First-principles data

DFT-r2SCAN run on Gd2S3O12 (space group R-3c) finished: quadrupole coupling size (S) = 0.849 MHz, highest NQR line (S) = 0.425 MHz
r2SCAN + spin-orbit coupling run on Cr2SrK2O8 (space group R-3m) finished: valence spin splitting = 0.00 meV, valence spin splitting coefficient α = 0.00 eV Å, conduction spin splitting = 0.00 meV, conduction spin splitting coefficient α = 0.00 eV Å
DFT-r2SCAN run on LiSr2ScB4O10 (space group P21/c) finished: field gradient Vzz (Li) = -0.053 ×10²¹ V/m², field gradient's asymmetry (Li) = 0.19, quadrupole coupling size (Li) = 0.052 MHz, highest NQR line (Li) = 0.026 MHz, field gradient Vzz (Sc) = -2.20 ×10²¹ V/m², field gradient's asymmetry (Sc) = 0.51
DFT-r2SCAN run on V2ZnSrO7 (space group P21/c) finished: formation energy = -2.64 eV per atom
DFT-r2SCAN run on Mg2Sr3 (space group P4/mmm) finished: nearest neighbours (Sr–Mg) = 3.63 Å, nearest neighbours (Sr–Sr) = 4.16 Å
r2SCAN+rVV10 run on La2GaP (space group Cmcm) finished: permittivity at 633 nm (ε1) = 8.4, permittivity at 633 nm (ε2) = 10
r2SCAN+U run on YbMnF6 (space group P-1) finished: nearest neighbours (Mn–F) = 1.87 Å, nearest neighbours (Yb–F) = 2.10 Å
DFT-r2SCAN run on Rb2CaSe2O6 (space group R-3m) finished: field gradient Vzz (Rb) = -0.71 ×10²¹ V/m², field gradient's asymmetry (Rb) = 0.00, quadrupole coupling size (Rb) = 2.28 MHz, highest NQR line (Rb) = 1.14 MHz, field gradient Vzz (Ca) = -1.27 ×10²¹ V/m², field gradient's asymmetry (Ca) = 0.00
r2SCAN+rVV10 shifted to the HSE06 gap run on Pu2NaRbCl8 (space group P2/m) finished: refractive index at long wavelengths = 1.65, electronic permittivity = 2.72, refractive index at 589 nm = 1.67, birefringence at long wavelengths = 0.072, birefringence at 589 nm = 0.078, Abbe number = 49
DFT-r2SCAN run on Rh2CaP2 (space group I4/mmm) finished: colour CIELAB (L*) = 75, colour CIELAB (a*) = 2, colour CIELAB (b*) = 7, colour CIELAB (C*) = 7
r2SCAN+rVV10 run on K2ZrCl4F2 (space group C2/m) finished: gap slope with pressure = -67.0 meV/GPa, theoretical gap slope with log volume = 1.07 eV, theoretical least direct gap slope with log volume = 1.07 eV, hydrostatic bulk modulus = 15.9 GPa
DFT-r2SCAN run on ReNb3Ta4 (space group P4/mmm) finished: mean Bader charge (Ta) = 0.24 e, mean Bader charge (Nb) = 0.12 e, mean Bader charge (Re) = -1.30 e